First-principles data

Formula	Space group	System	Method	Remark	Result
Mn3Fe4	C2/m	(110) surface, 7.6 Å film	DFT-HSE06	doubtful: the result may owe much to the strain of another method's geometry	magnetic moment 2.93 μB per atom
NaZnSeH	No. 166	-	DFT-r2SCAN	-	calculated widest gap near the Fermi level 2.753 eV; calculated gap between filled and empty levels 2.753 eV
HfTi2N3	No. 2	-	BEEF-vdW	-	density of states within about 0.4 eV of the Fermi level 0.432 states/eV per atom
FeAl5	No. 51	-	DFT-r2SCAN	-	lattice constant a 8.274 Å; lattice constant b 3.060 Å; lattice constant c 6.976 Å; density 3.586 g/cm³; mean distance to the nearest neighbour 2.479 Å; shortest distance between two atoms 2.445 Å
Ta2Re4W	C2/m	-	DFT-r2SCAN	-	density 19.46 g/cm³; mean distance to the nearest neighbour 2.710 Å; lattice constant a 9.514 Å; lattice constant b 4.435 Å; lattice constant c 5.249 Å; β of the conventional cell 96.01 °
TaW5Mo(100) slab	No. 42	slab thickness = 7.9 Å	DFT-PBEsol	-	work function 4.27 eV
PdTeSe	P21/m	-	DFT-PBEsol	-	calculated band gap 0.00 eV
SrPb2Te3	No. 164	neutral Sr antisite on the Pb site, 24 atoms per supercell, pure elements as reference	DFT-r2SCAN	-	formation energy -3.06 eV
VPd2Au(11-20) slab	No. 160	slab thickness = 5.5 Å	DFT-r2SCAN	doubtful	density of states within about 0.2 eV of the Fermi level 0.632 states/eV per atom; spin polarisation near the Fermi level -0.58 %; largest spin moment on one atom 1.960 μB
manganese diboride	No. 191	Al substitutional on B, site fraction 1/16	optB86b-vdW	-	density of states within about 0.4 eV of the Fermi level 0.316 states/eV per atom; spin polarisation near the Fermi level 5.42 %; net spin moment of the cell 0.350 μB; largest spin moment on one atom 2.156 μB
CeAgSi2	No. 63	-	DFT-HSE06	-	density of states within about 0.2 eV of the Fermi level 0.193 states/eV per atom; spin polarisation near the Fermi level -0.65 %; largest spin moment on one atom 0.952 μB
Rb2Hg2SnI4(101) slab	No. 139	slab thickness = 18.8 Å	DFT-r2SCAN	-	calculated band gap 0.48 eV
Ti2GaC(11-20) slab	No. 160	slab thickness = 7.6 Å	DFT-r2SCAN	-	density of states within about 0.2 eV of the Fermi level 0.767 states/eV per atom
Fe5Pt4Pd(110) slab	No. 10	slab thickness = 4.6 Å	DFT-PBEsol	-	density of states within about 0.2 eV of the Fermi level 0.884 states/eV per atom; spin polarisation near the Fermi level -48.05 %; largest spin moment on one atom 3.032 μB
Rh2NiAl4(0001) slab	No. 166	slab thickness = 13.3 Å	PET-OMat-S (machine-learned potential)	-	surface energy 1.36 J/m²
EuHg	Pm-3m	(110) surface, 13.4 Å film	DFT-r2SCAN	-	magnetic moment 3.61 μB per atom